Simulation summary

crystal, symmetry, system, method, remark, result
MoC (molybdenum monocarbide), #187, "Cu diffusing by the vacancy mechanism, substitutional on the C site, paired with V_C", RPBE on r2SCAN geometries, the same calculation in r2SCAN missed its lab check, Ea for diffusion at constant cv 1.43 eV
Ta grain boundary diffusion along the Σ9 (221)[1-10] symmetric tilt boundary in fcc Cu, -, -, RPBE, the same calculation in r2SCAN missed its lab check; may depend on the cell's width, "minimum activation energy over directions, referenced to bulk diffusion -0.65 eV; activation enthalpy of s·δ·Dgb relative to volume diffusion, lowest-energy direction -0.83 eV"
gas-phase reaction cyclo[C(CH2CH3)(SiI3)CHCHCHCH] → cyclo[CHCHCHCHCI(CH2CH3)] + SiI2, -, -, ωB97M-V//PBE0-D3(BJ), not checked against measurements, reaction enthalpy ΔrH at T = 298 K 271.9 kJ mol⁻¹
(31-42)-twin boundary in A3-structured Hf, -, -, RPBE, not checked against measurements; may depend on the cell's size; the boundary is a wide layer, work of separation (W_sep) 2.70 J m⁻²
aqueous cleavage of the Si-H bond of Si(OSiH3)(SiH3)(OH)-H (a cluster model of silicon with oxygen) by OH⁻, -, "3 added explicit waters, c(etchant) = 1 mol/L, along the associative path", LC-ωPBE-D3(BJ)/SMD//B3LYP-D4, "this method missed its lab check; in ωB97M-V/SMD it lies below a neighboring minimum, so is no barrier from that side", ΔG‡ for H transfer via TS3 measured from the separated reactants at 25 °C 15.9 kJ mol⁻¹
gas-phase dissociative ionization e⁻ + PH2(OEt) → PH2 + OEt⁺ (rearranged) + 2 e⁻, -, -, PBE0-D3(BJ)//ωB97X-D3(BJ), not checked against measurements, reaction threshold energy from thermochemistry at 0 K 9.56 eV
amorphous InGaZnO4 generated with a cooling rate of 270 K/ps, -, "O atom (bonded to 1 In and 2 Ga; 2.82 Å from the defect) at an O vacancy holding one H (charge +1; as H on metal; the missing O was bonded to 2 In, 1 Ga and 1 Zn; nearest metals Ga at 1.8 Å, Zn at 2.2 Å, In at 2.6 Å, In at 2.8 Å and Ga at 3.3 Å)", r2SCAN meta-GGA, "such values missed their lab check; a learned potential made the glass; the sign means little, as η is near 1", C_Q(¹⁷O) -5.06 MHz; EFG asymmetry parameter η 0.97
Mg atom occupying an Ta site in amorphous Ru37Ta37N26, -, averaged over sites, PBEsol on r2SCAN geometries, not checked against measurements; a learned potential made the glass; only 2 sites gave a value, substitution energy relative to bulk Mg and bulk Ta 1.20 eV
"monoclinic Hf0.5Zr0.5O2, space group P21/c, doped with holmium (6.25% of cation sites) and containing 1.56% compensating oxygen vacancies", -, "unstressed, disorder represented by a single Hf15Zr15Ho2O63 quasirandom cell", DFT-LDA, not checked against measurements, one third of the trace of the optical dielectric tensor 5.05
monoclinic hafnium(IV) oxide, -, "substitutional Ru on the Hf site, charge -2, atom: O with 3 Hf at 2.11 to 2.20 Å and 1 Ru at 2.34 Å, 2.3 Å from the defect", r2SCAN ΔSCF, such values missed their lab check, O 1s core-level shift relative to the same site in the perfect crystal -0.93 eV; O 1s XPS chemical shift vs. the mean of all oxygen sites in the defect-free crystal -0.68 eV; initial-state O 1s binding-energy shift with respect to the corresponding site in the pristine crystal -0.72 eV; screening contribution to the O 1s binding-energy shift with respect to the corresponding site in the pristine crystal -0.21 eV
Cl_ad on free-standing ML h-BN, -, -, r2SCAN+rVV10 with spin–orbit coupling, the conduction band edge is a weakly bound state; such values missed their lab check, Ec − ε(0/+) 6.09 eV; Ec − ε(-/0) 3.47 eV
Ga-site-doped GaAs (F-43m) with 6.9×10²⁰ Zn atoms per cm³ (3.12% of that sublattice), -, "periodic charge-neutral doping, pristine r2SCAN lattice constants, SOC not included", LAK on r2SCAN geometries, the same calculation in HSE06 missed its lab check, rigid-band blue shift of the absorption edge of the undoped host at the same hole density 0.415 eV; hole optical mass from rigid-band filling of the pure host to the same carrier concentration 0.426 m_e; unscreened Drude plasma frequency of the pure host with equivalent rigid-band hole doping 1.49 eV
gaseous Zr(MeCp)(OMe), -, name: methoxo(methylcyclopentadienyl)zirconium, B2GP-PLYP-D3(BJ)//ωB97X-D3(BJ), not checked against measurements; a ground state's spin is unsure; spin-contaminated, adiabatic electron affinity (AEA) 0.22 eV; anion VDE 0.21 eV
substitutional defect Ti_Te in an unsupported 2H-MoTe2 sheet one monolayer thick, -, -, r2SCAN+rVV10 with spin–orbit coupling, the same atoms are lower as another defect; such values missed their lab check, ε(-/0) − Ev 1.08 eV; Ec − ε(-/0) -0.04 eV; (0/-1) charge transition level relative to the vacuum level -3.87 eV
gaseous AlHEt, -, name: ethylhydridoaluminium, binary-encounter-Bethe (BEB) theory on Hartree-Fock orbitals with an ωB97M-V threshold, not checked against measurements, "rate coefficient for ionization by electron impact (Maxwell–Boltzmann distribution, k_BT_e = 2 eV) 8.1e-16 m³/s; rate coefficient for ionization by electron impact (Maxwell–Boltzmann distribution, k_BT_e = 3 eV) 4.2e-15 m³/s; rate coefficient for ionization by electron impact (Maxwell–Boltzmann distribution, k_BT_e = 5 eV) 2e-14 m³/s; rate coefficient for ionization by electron impact (Maxwell–Boltzmann distribution, k_BT_e = 10 eV) 8.3e-14 m³/s"
a-In–Ga–Zn–O with cation ratio In:Ga:Zn = 2:2:1, -, "O atom (of a hydroxyl; neighbours In at 2.22 Å (which has 5 O), In at 2.28 Å (6 O), In at 2.42 Å (5 O); H at 0.973 Å; 0.97 Å from the defect) at interstitial H (charge +1; as a hydroxyl; nearest metals In at 2.6 Å, In at 2.8 Å, In at 2.9 Å, In at 3.0 Å and Ga at 3.1 Å)", r2SCAN with a full core hole, such values missed their lab check; a learned potential made the glass, "O K-edge XANES onset shift (same atom, with defect minus without) 2.03 eV; shift in the center of gravity of the O K-edge absorption relative to the same atom without the defect 0.82 eV"